DFT results

Formula; Symmetry; Case; Functional; Result
AsIn2P; P-4m2; -; r2SCAN+rVV10; "aa component of the lattice thermal conductivity tensor at room temperature (BTE with r2SCAN force constants) 38.68 W m-1 K-1; component of the lattice thermal conductivity tensor along b at room temperature (DFT-r2SCAN, BTE) 38.68 W m-1 K-1; c-axis lattice thermal conductivity at room temperature from the Boltzmann transport equation with r2SCAN 36.00 W m-1 K-1; phonon MFP at 50% of cumulative κ_L at room temperature from the Boltzmann transport equation with r2SCAN 949.9 nm; isotopically pure average lattice thermal conductivity at room temperature (r2SCAN, BTE) 37.89 W m-1 K-1; fractional four-phonon contribution to the inverse lifetime of heat-carrying phonons at room temperature from Boltzmann transport theory at the r2SCAN level 33.0 %"
Ba6CeO8; Fm-3m; -; r2SCAN; ΔE_f -2.97 eV per atom
Al2CaS6Si; P1; -; r2SCAN; magnetic moment 0.00 μ_B/atom
Mg3Ga2Al2B8; P-3m1; -; r2SCAN; bulk modulus B_0 138 GPa
InSbTeZn; Cc; start: r²SCAN, carriers: electrons; G0W0 from r2SCAN, with spin-orbit coupling where it matters, at 300 K; electron DOS effective mass (G0W0) 0.07 m0
Ir2Y4Zr(111); C2/c; -; r2SCAN; work function 2.85 eV
Ca2Hf3Ti3O14; C2/c; -; Meep, on r2SCAN with the gap of HSE06; "polarization extinction ratio (PER) of the wire grid at 193 nm 24.7 dB; wire-grid polarizer transmittance at 193 nm 34 %"
HMo3N4; P3m1; -; PBEsol; "volumetric mass density 7.62 g cm⁻³; energy above the convex hull of competing phases 101 meV per atom; electronic DOS g(E_F) 0.35 per eV per atom"